Calculated properties

1. Ir_Mo substitutional defect in amorphous Mo2C, mean of the per-site values: PBEsol on r²SCAN geometries (remark: not checked against measurements; a learned potential made the glass; some hops differ from the host atom's; sites were chosen for an easy hop of the host's atom) E_bind to an adjacent Mo vacancy (> 0 for attraction) 0.19 eV, vacancy-assisted diffusion activation energy measured from the Mo self-diffusion value (difference of migration barriers, less the binding to the vacancy) -0.15 eV